Simulation summary

According to DFT-r2SCAN, ScZr3Fe3RuSn4 (space group No. 6) has a ρ_calc of 7.60 g cm⁻³, an atomisation energy per atom of 4.89 eV/atom and a DOS(E_F) of 0.395 per eV per atom. At the r²SCAN+rVV10 level, Hf6AlP2 (space group No. 58) shows a ρ_calc of 11.23 g cm⁻³, a signed distance to the hull of all other phases (positive above) of 37 meV atom⁻¹, an atomisation energy per atom of 6.50 eV/atom and a DOS(E_F) of 0.58 per eV per atom. According to DFT-r2SCAN, V9Cr3Ni4 (space group No. 131) has a ρ_calc of 7.10 g cm⁻³, a signed distance to the hull of all other phases (positive above) of 37 meV atom⁻¹, an atomisation energy per atom of 4.55 eV/atom and a DOS(E_F) of 0.96 per eV per atom. At the r²SCAN+U level, Y3NiO6 (space group No. 58) shows a ρ_calc of 5.06 g cm⁻³ and a signed distance to the hull of all other phases (positive above) of 270 meV atom⁻¹.